At the r2SCAN+rVV10 level, BH3 adsorbed on bare W(110) (coverage 0.88 per nm², intact) shows a surface distortion energy of 0.11 eV, an energy cost of distorting the adsorbate from its free geometry to its adsorbed geometry of 1.07 eV, an interaction term of the adsorption energy, with adsorbate and surface in their deformed geometries of -4.62 eV, a nonlocal vdW term of the adsorption energy of -0.21 eV, an adsorption ΔZPE of 0.06 eV and a highest adsorbate harmonic frequency of 2080 cm^-1.

According to r2SCAN-D4//ωB97X-D3(BJ), the unimolecular decomposition of SiClI(g) to SiI(g) and Cl(g) (remark: not checked against measurements) has a BDE at 0 K of 4.28 eV.

At the optB88-vdW//rev-vdW-DF2 level, the reaction Al(CH3CH(CH2)CH3)3* → Al(CH3CH(CH2)CH3)2* + CH3CH(CH2)CH3* on Al/Ni-terminated NiAl(110) (remark: the same calculation in rev-vdW-DF2 missed its lab check) shows an activation energy from the adsorbed reactant of 0.13 eV and a transition-state energy relative to the gas-phase reactant of -1.23 eV.

According to PBE0-D3(BJ)//ωB97X-D3(BJ), the gas-phase ion-pair formation e⁻ + AuMe2(PMe3) → AuMe(PMe3)⁺ + CH3⁻ + e⁻ (remark: not checked against measurements) has a thermodynamic energy threshold E_thr at 0 K of 7.95 eV.

At the transition-state theory on optB88-vdW//r2SCAN+rVV10 level, tetrakis(dimethylamido)hafnium adsorbed on a full inhibitor layer of butanethiol (bound by BuSH → C4H9S* + ½ H2; 6.1 per nm²), less one molecule per cell, on clean Cu(111) (surface cell area 1.48 nm², p = 10 Pa) (remark: not checked against measurements; with estimated vibrations) shows a log₁₀ of the equilibrium fractional surface coverage of the undissociated molecule at 250 °C, reactions excluded of -7.1.

According to DD-PBE0 on HSE06 geometries, Cu_Si in diamond cubic silicon (spin-1/2 center with charge -2, near-Cs symmetry) has an integrated spin density summed over all Cu sites of 0.20 electrons and an integrated spin density summed over all Si sites of 0.80 electrons.

According to r2SCAN on r2SCAN+rVV10 geometries, a C atom (in a molecule with no bond to the surface; bonded to 2 H, C and P) of intact adsorbed BuPO3H2 on amorphous SiO2 with 4.1 OH per nm² (coverage 0.69 per nm²) (remark: one small patch, and a learned potential made the glass; the surface is metastable, as it has a lower form) has an atoms-in-molecules (AIM) charge on C in the ground state of -0.61 e, a Bader charge of C with the core hole (hole charge included) of -1.41 e and a core-hole-induced increase in the adsorbate's Bader electron count (overestimates CT) of 0.07.

At the r2SCAN+rVV10//rev-vdW-DF2 level, CCHCH2CCCHCHC* → CCH2CHC* + CCHCHC* on Ru(0001) (remark: the same calculation in rev-vdW-DF2 missed its lab check; close to its periodic image, so may depend on the cell's size) shows an activation energy from the adsorbed reactant of 0.90 eV.

According to RPBE on rescaled rev-vdW-DF2 geometries, W_Si in CoSi2(110) (Co/Si-terminated, site depth 3.8 Å) (remark: the same calculation in rev-vdW-DF2 missed its lab check on pure metals) has a substitution energy of W for Si relative to bulk W and bulk Si of 0.99 eV.

At the r2SCAN+rVV10 level, the reaction O-[C8H11O2Si]* + Hf(NMe2)4 → O-Hf(NMe2)3* + [C8H11O2Si]NMe2* (Hf(NMe2)4 = tetrakis(dimethylamido)hafnium) at a full inhibitor layer of trimethoxy(phenyl)silane (bound by SiPh(OMe)3 + H* → SiC8H11O2* + CH4O; 2.5 per nm²), less one molecule per cell, on amorphous HfO2 with 6.7 OH per nm² (1.19 nm² cell) (remark: not checked against measurements; one patch of a glass that a learned potential made; the reference layer relaxed to a lower form) shows an E(adsorbed products) − E(separated reactants) of 0.00 eV.

At the ωB97M-V/SMD//B3LYP-D4 level, the aqueous cleavage of the P-O bond of PO(OH)2-OPO(OH)2 (a cluster model of phosphosilicate glass) by HF with H3O⁺ (3 more waters included explicitly, 1 mol dm⁻³ etchant with its components already associated, proceeds associatively) (remark: this method missed its lab check) shows a free energy of the pre-reaction complex with respect to the isolated reactants at 25 °C of -15.4 kJ mol⁻¹, a ΔG(separated reactants → TS1) for P-F formation with 3 H transfers at 25 °C of 61.8 kJ mol⁻¹, a ΔG(INT1, adduct) at 25 °C relative to separated reactants of 48.8 kJ mol⁻¹, a free energy of intermediate 2 (an adduct) with respect to the isolated reactants at 25 °C of 18.8 kJ mol⁻¹, a Gibbs energy ΔG at 25 °C of transition state 3 (phosphorus–oxygen bond cleavage accompanied by hydrogen transfer) referenced to infinitely separated reactants of 28.3 kJ mol⁻¹ and a relative Gibbs energy of the post-reaction complex (25 °C, separated reactants as zero) of -32.2 kJ mol⁻¹.

At the r2SCAN level, v_C in 4H-silicon carbide (P6_3mc) (k configuration on the C sublattice, M(q = -1) = 1 μ_B, M(q = -2) = 0 μ_B) (remark: one charge is never the lowest (negative U); this level is far from its measurements; such values missed their lab check) shows a ΔE_rel at q = -1, initial geometry q = -2 of 0.56 eV, a S (q = -1, from the q = -2 geometry) of 18, an effective mode energy in charge state -1, one-dimensional -1/-2 configuration coordinate of 27 meV, a ΔE_rel at q = -2, initial geometry q = -1 of 0.68 eV, a S (q = -2, from the q = -1 geometry) of 17 and an effective mode energy in charge state -2, one-dimensional -1/-2 configuration coordinate of 37 meV.

At the scalar-relativistic r2SCAN level, a pair of neutral Cd and Xe atoms in vacuum (Xe → Cd (at rest), vs. E_lab, classical scattering on the repulsive part of V(r), lowest state found) (remark: not checked against measurements) shows a nuclear stopping cross section at 217 eV of 613 eV Å², a nuclear stopping cross section at 650 eV of 1180 eV Å², a nuclear stopping cross section at 2168 eV of 2240 eV Å² and a nuclear stopping cross section at 6504 eV of 3610 eV Å².

According to PBE0-D3(BJ)/SMD//B3LYP-D4 with no outer waters and a literature proton hydration energy, the aqueous half-reaction [Mn(HO2)2(H2O)4]⁺ + e⁻ ⇌ [Mn(HO2)2(H2O)4] (ligand, in any protonation state: peroxide) (remark: the same calculation in ωB97M-V/SMD missed its lab check; the method's mean absolute error on like measurements is 0.38 V) has an E°_red (vs. SHE) of 0.19 V.

At the r2SCAN level, F at C's lattice site in an m-HfO2(001) stack between Ti3AlC(001) electrodes (electrode site coordinated to 6 Ti, 2.1 Å in from interface 1, density per area 7.5×10¹³ cm⁻²) (remark: one site in one model; includes a wider rearrangement of the stack; only its sign was checked against measurements) shows an electron barrier shift (positive for an increase in effective work function) of 0.05 eV.

At the r2SCAN+rVV10 level, a slab model of the monoclinic ZrO2 (100) surface (P21/c, free-standing, 6 cation layers) (1 × (2 N replacing 3 O) per surface in a 28 Å² cell) (remark: not checked against measurements) shows a mean cation–N bond length for 4-coordinate N at the surface of 2.12 angstrom, a mean Bader charge qB of μ_4-N at the surface of -1.66 e, a mean cation–O bond length for 2-coordinate O at the surface of 2.03 angstrom, a mean Bader charge qB of μ_2-O at the surface of -1.29 e, a mean cation–O bond length for 4-coordinate O at the surface of 2.23 angstrom and a mean Bader charge qB of μ_4-O at the surface of -1.40 e.

According to LDA, bilayer HfS2 (antiparallel, AbC AcB stacking) (out-of-plane pressure of 1 GPa, stacking labeled bottom to top, anions in uppercase) (remark: not checked against measurements) has an interlayer spacing d (between the facing atomic planes) of 2.775 angstrom, an electrostatic potential difference (vacuum above minus vacuum below) of 73.0 mV, a rigid-layer shear (C) mode frequency of 16.0 cm^-1, an out-of-plane rigid-layer mode frequency of 40.1 cm^-1 and a change in average atomic-site electrostatic potential from the bottom layer to the top layer of 56.6 mV.

At the r2SCAN level, the antiphase domain boundary on (110) in aluminum arsenide (F-43m) (laterally shifted from the ideal geometry, 3% out-of-plane compression, constant-stress work term included) (remark: not checked against measurements) shows a fault energy per unit area of 1021 mJ/m².

According to r2SCAN+rVV10, one NH3 molecule on free-standing monolayer h-BN with a triangular nine-atom hole (six B and three N) whose 9 rim atoms each carry one H (at the transition state for passing through) (remark: within the noise) has a guest harmonic frequency ω (11th highest mode, fixed sheet) of 95 cm^-1.

At the r2SCAN level, a Zn atom (neighbours O at 1.90 and 2.03 Å; H at 1.57 and 1.91 Å; nearest metal Ga at 3.01 Å; 1.57 Å from the defect) at an O vacancy holding two H (charge 0; as two H on metals; the missing O was bonded to 1 In, 1 Ga and 1 Zn; nearest metals Ga at 1.7 Å, Zn at 1.8 Å, In at 2.7 Å, Zn at 2.8 Å and In at 3.5 Å) in low-density amorphous InGaZnO4 (5.24 g/cm³) (remark: such values missed their lab check; a learned potential made the glass; the sign means little, as η is near 1) shows a ⁶⁷Zn NQCC (C_Q) of -32.2 MHz and an EFG tensor asymmetry of 1.

According to HSE06, the O_i-C_N complex in beta-silicon nitride (P6_3/m) (lowest-energy configuration for each charge state) (remark: not checked against measurements) has a lowest of the three principal elastic dipole components, charge +1, Fermi level pinned to the VBM (positive = lattice dilation) of 7.8 eV, a P2 (principal elastic dipole components ordered P1 ≤ P2 ≤ P3, positive = expansive), q = +1, EF = E_VBM of 23.1 eV and a maximum eigenvalue of the elastic dipole tensor Pij for q = +1 and EF = E_VBM (positive = expansive) of 29.6 eV.

According to rev-vdW-DF2 with HSE06 band edges, Sb_Ti in rutile titania (P4_2/mnm) (using elemental reference phases for the atomic chemical potentials) (remark: not checked against measurements) has a formation energy (EF = Eg/2) of 4.91 eV and an energetically most favorable charge state, Fermi level halfway between VBM and CBM of 1 e.

According to RPBE ΔSCF on r2SCAN+rVV10 geometries, a surface Mo atom (bonded to H and 10 Mo, and to C and Al of the adsorbate; 0.1 Å above the adsorbate-free surface's top heavy atom) beside the adsorbed product of the step AlMe2* → AlMe* + Me* (earlier: AlMe3 monomer dissociates at its bond to Me) on clean Mo(110) (at a coverage of 0.89/nm²) (remark: its lab check passed, but had no case like this; the product may have lower forms) has a Mo 3d5/2 binding energy (referenced to the Fermi level, calibrated to one measured line) of 227.72 eV and a Mo 3d5/2 binding energy shift relative to the substrate peak of -0.18 eV.

According to LAK on r2SCAN geometries, an O atom (bonded to 3 Ga at 1.88 to 1.91 Å) in amorphous Ga-Zn oxide (Ga:Zn = 2:1) (defect-free, quenched sample 2) (remark: such values missed their lab check; a learned potential made the glass) has a C_Q (e²qQ/h) of ¹⁷O of 5.95 MHz.

At the harmonic transition-state theory on r2SCAN+rVV10//rev-vdW-DF2 level, the reaction Mo(NH3)(CO)2* → Mo(NH3)(CO)* + CO* on Mo/N-terminated β-Mo2N(001) (remark: the same calculation in rev-vdW-DF2 missed its lab check on barriers; the surface itself rearranges; no saddle, as the path falls straight to the products) shows a log10 kf(200 °C) in s⁻¹ of 3.1, a log10 kf(300 °C) in s⁻¹ of 4.9 and a log10 kf(400 °C) in s⁻¹ of 6.2.

At the HSE06-D3//r2SCAN+rVV10 level, SiF4 adsorbed on the clean MgO(100) surface (adsorbed without dissociation, 0.71/nm²) (remark: not checked against measurements) shows an adsorption energy E_ads (negative = exothermic) of -2.00 eV.

At the scalar-relativistic r2SCAN level, an isolated pair of neutral Sn atoms (lowest electronic state found) shows a highest occupied one-electron energy level at an internuclear separation of 0.35 Å of -5.64 eV, a highest occupied one-electron energy level at an internuclear separation of 0.4 Å of -5.73 eV, a highest occupied one-electron energy level at an internuclear separation of 0.45 Å of -5.88 eV, a highest occupied one-electron energy level at an internuclear separation of 0.5 Å of -5.75 eV, a highest occupied one-electron energy level at an internuclear separation of 0.6 Å of -3.36 eV and a highest occupied one-electron energy level at an internuclear separation of 0.7 Å of -3.02 eV.

According to G0W0@r2SCAN + r2SCAN+rVV10 relaxation energies, Na_W in 2H-tungsten diselenide (remark: not converged with the cell's size; not checked against measurements) has a (0/−) CTL above the VBM of 0.52 eV and a (−/2−) CTL above the VBM of 0.93 eV.

At the r2SCAN+rVV10 level, an isolated copper atom adsorbed on the graphene basal plane (not reacted with the substrate) (remark: this method missed its lab check) shows an energy required to remove the adatom from the surface to vacuum as a free atom of 0.62 eV.

At the PBEsol on r2SCAN geometries level, an additional Mo atom in phosphosilicate glass (PSG) containing one P atom for every eight Si atoms (charge +3, Fermi level at the gap centre, ⟨lowest-energy site⟩ averaged over the simulation cells) (remark: not checked against measurements; the glass is a bond-switching model) shows an incorporation energy with respect to bulk Mo of 7.21 eV and a solution energy relative to an isolated Mo atom of 0.09 eV.

At the LDA level, parallel-stacked bilayer MoSe2 at the midpoint of the sliding path from AbA BcB to AbA CaC (ε_biaxial = -2%, registry given bottom first, anions in caps) (remark: not checked against measurements) shows an energy difference ΔE with respect to the AbA BcB stacking order of 18.10 meV per unit cell and an interlayer spacing d (between the facing atomic planes) of 3.232 angstrom.

At the PBEsol on rescaled r2SCAN geometries level, a suspended (100)-oriented film, 1.82 nm in thickness, of tantalum metal (Im-3m) (11 ML thick) (remark: not checked against measurements) shows an excess energy with respect to bulk at 0 K of 0.338 eV/atom and a (E − E_bulk)/A at 0 K (A the nominal surface area) of 2.76 J/m^2.